{"formula": "ScVCu4Al2", "sg": "P4/mmm", "xc": "r²SCAN", "largest local spin moment inside an integration sphere [μ_B]": 1.84}
{"formula": "FePtGaO6", "sg": "P-31c", "xc": "r2SCAN+U", "largest local spin moment inside an integration sphere [μ_B]": 3.99, "mean spin-splitting energy over the uppermost 1 eV of the occupied bands [eV]": 0.025, "average spin splitting in the lowest 1 eV of unoccupied states [eV]": 0.023}
{"formula": "CeFe2Br8", "sg": "C2/m", "xc": "r2SCAN+U+rVV10", "largest local spin moment inside an integration sphere [μ_B]": 3.54}
{"formula": "PdV3O9", "sg": "C2/c", "xc": "r²SCAN", "largest local spin moment inside an integration sphere [μ_B]": 0.55, "energy difference E_non-AM − EAM between the most stable non-altermagnetic and altermagnetic orders [meV per magnetic atom]": -3.2}
{"formula": "Rh2VTe6", "sg": "C2/m", "xc": "r2SCAN+rVV10", "largest local spin moment inside an integration sphere [μ_B]": 1.50}
{"formula": "Sr2YF8", "sg": "P-1", "xc": "r²SCAN", "largest local spin moment inside an integration sphere [μ_B]": 0.54}
{"formula": "Zn2Mn9O13", "sg": "P-1", "xc": "r2SCAN+U", "largest local spin moment inside an integration sphere [μ_B]": 4.04}
{"formula": "MgNi2AsO6", "sg": "P1", "xc": "r2SCAN+U", "largest local spin moment inside an integration sphere [μ_B]": 1.64}
{"formula": "Sr2CaCu3O6", "sg": "P4/mmm", "xc": "r2SCAN+U", "largest local spin moment inside an integration sphere [μ_B]": 0.45}
{"formula": "MnZr4Te8", "sg": "C2/m", "xc": "r2SCAN+rVV10", "largest local spin moment inside an integration sphere [μ_B]": 4.17}
{"formula": "Sc7Co2Te2", "sg": "Imm2", "xc": "r²SCAN", "largest local spin moment inside an integration sphere [μ_B]": 0.31}
{"formula": "Ba2Cu2NpS5", "sg": "C2/m", "xc": "r²SCAN", "largest local spin moment inside an integration sphere [μ_B]": 3.00}
{"formula": "CuNiSeS", "sg": "R3m", "xc": "r²SCAN", "largest local spin moment inside an integration sphere [μ_B]": 0.88}
{"formula": "Na2CaPaS4", "sg": "P2/m", "xc": "r²SCAN", "largest local spin moment inside an integration sphere [μ_B]": 0.92}
{"formula": "MnPt2Cu", "sg": "I4/mmm", "xc": "r²SCAN", "largest local spin moment inside an integration sphere [μ_B]": 3.97}
{"formula": "C14H12MnN2O4S", "sg": "P-1", "xc": "r2SCAN+rVV10", "largest local spin moment inside an integration sphere [μ_B]": 4.16}